Computed values

With LAK on r2SCAN geometries, we obtain for an O atom (neighbours Ga at 1.87 Å (which has 4 O), In at 2.15 Å (5 O), In at 2.26 Å (5 O), In at 2.27 Å (5 O); 2.49 Å from the defect) at interstitial H (charge -1; as H on metal; nearest metals In at 1.9 Å, In at 2.1 Å, In at 2.8 Å, In at 2.8 Å and Zn at 2.9 Å) in a-InGaZnO4 (low density, 4.75 g/cc) (remark: such values missed their lab check; a learned potential made the glass; the structure isn't a minimum in HSE06; usually not the lowest form at this charge) a quadrupole coupling C_Q of ¹⁷O of 1.67 MHz and a field-gradient asymmetry η of 0.80.